Calculated properties

- ZnInGaO$_{4}$ (indium gallium zinc oxide) (#12), temperature: 300, carriers: electrons, doping: 19: AMSET in r2SCAN with spin-orbit coupling mobility of electrons at 300 K by AMSET 272 cm²/(V s), Seebeck coefficient with 10¹⁹ electrons per cm³ at 300 K by AMSET -110 μV/K, peak power factor with electrons at 300 K by AMSET 3.5 μW/(cm K²); vs observed: ZnInGaO4 (amorphous): electron mobility 10 cm²/(V s) (298 K, film deposited at room temperature)
- moissanite-6H (silicon carbide), temperature: 300, carriers: electrons, doping: 19: AMSET in r2SCAN mobility of electrons at 300 K by AMSET 1320 cm²/(V s), Seebeck coefficient with 10¹⁹ electrons per cm³ at 300 K by AMSET -360 μV/K, peak power factor with electrons at 300 K by AMSET 52.2 μW/(cm K²); vs observed: electron mobility 400 cm²/(V s) (α, 6H, 298 K)
- stibnite-type BiSbSe$_{3}$, temperature: 300, carriers: electrons, doping: 19: AMSET in r2SCAN with spin-orbit coupling mobility of electrons at 300 K by AMSET 28 cm²/(V s), Seebeck coefficient with 10¹⁹ electrons per cm³ at 300 K by AMSET -282 μV/K, peak power factor with electrons at 300 K by AMSET 14.2 μW/(cm K²)
- CuPt-ordered GaAlAs2 (R3m), temperature: 300, carriers: electrons, doping: 19: AMSET in r2SCAN with spin-orbit coupling mobility of electrons at 300 K by AMSET 3002 cm²/(V s), Seebeck coefficient with 10¹⁹ electrons per cm³ at 300 K by AMSET -77 μV/K, peak power factor with electrons at 300 K by AMSET 10.7 μW/(cm K²)